We ran MACE-MPA-0 (machine-learned potential) on Fe6Al2GaB6 (space group C2/m) and found that its cell volume per atom is 9 Å³ per atom.

When Ti2NbCN2 (space group I4mm, tetragonal) is calculated with DFT-r2SCAN, the cell volume per atom is 10 Å³ per atom.

We ran DFT-PBEsol on the (100) facet of SrCa2Ga2 (space group I4/mmm, tetragonal) (14.5 Å slab) and found that its work function Φ is 2.8 eV.

We ran DFT-PBEsol on a neutral Au vacancy (site 1 of 7) in PdAu14In (space group Amm2, orthorhombic) (simulation box of 32 atoms) and found that its electronic density of states near the Fermi level (within about 0.4 eV) is 0.287 states/eV per atom.

When Mg-site As in MgC2 (space group P42/mnm, tetragonal) (on 1 of 16 sublattice sites) is calculated with GAM, the net spin magnetic moment per cell is 0.999 Bohr magnetons and the highest spin moment of any atom is 0.353 Bohr magnetons.

When SnIrPtO6 (space group Cm) is calculated with r²SCAN+rVV10, the electronic density of states near the Fermi level (within about 0.4 eV) is 0.319 states/eV per atom, the DOS spin polarization near EF is -42.62 % and the highest spin moment of any atom is 0.666 Bohr magnetons.

When a neutral Al vacancy (next to 6 Al, 4 Ni and 4 Pt) in Pt3Ni2CuAl6 (space group Cmmm, orthorhombic) (24-atom supercell, elemental reference states) is calculated with AM05 (remark: doubtful: it includes the strain energy of another functional's geometry), the ΔEf is 2.3 eV.

When a (110) slab of ordered Cd0.5Zn0.5S (thickness ≈ 10 Å, indexed as {21-30} in the underlying hexagonal cell, O substituted for the outermost S) is calculated with DFT-HSE06, the electron affinity (EA) is 3.7 eV.

When the (010) facet of ordered Mg0.5Cd0.5S (space group Pmmn, orthorhombic) (10.6 Å slab) is calculated with DFT-PBEsol, the electron affinity (EA) is 4.0 eV.

We ran DFT-PBEsol on the (110) facet of ordered HgSe0.5Te0.5 (space group I-42d, tetragonal) (9.0 Å slab) and found that its calculated lowest direct bandgap is 0.616 eV.

When Ag7Al3 (space group P-1, triclinic) is calculated with PET-MAD-S 1.6 (machine-learned potential), the frequency of the lowest Γ-point optical mode (negative values denote imaginary frequencies) is 43.53 cm^-1.

When Zn3CdHg2O6 (space group Cm) is calculated with DFT-r2SCAN, the max. Γ phonon freq. (computed cell) is 668.2 cm^-1 and the excess enthalpy over a mechanical mixture of R-3m Cd2HgO3 and R-3m Zn2HgO3 is 21.16 meV per atom.

When Zr2ScRhCu2Al3 (space group Amm2, orthorhombic) is calculated with WC (remark: doubtful: it includes the strain energy of another functional's geometry), the excess enthalpy over a mechanical mixture of P-62m Zr3RhCu2Al3 and P-62m Sc3RhCu2Al3 is 6.067 meV per atom.

We ran DFT-PBEsol on Ag substituting for Pd (next to 3 Ni and 9 Pd) in Pd5Ni (space group R32) (1 in 20) and found that its electronic density of states near the Fermi level (within about 0.4 eV) is 1.620 states/eV per atom, its DOS spin polarization near EF is -39.16 %, its net spin magnetic moment per cell is 9.46 Bohr magnetons and its highest spin moment of any atom is 0.961 Bohr magnetons.

When the (110) facet of Ba3LaO4 (space group Pmn21, orthorhombic) (11.5 Å slab) is calculated with DFT-r2SCAN, the work function Φ is 2.2 eV.

We ran PET-OMat-S (machine-learned potential) on a neutral Ta-on-Ti antisite in Ta2TiC3 (space group P-3m1) (48-atom cell, from the pure elements) and found that its ΔEf is 0.3 eV.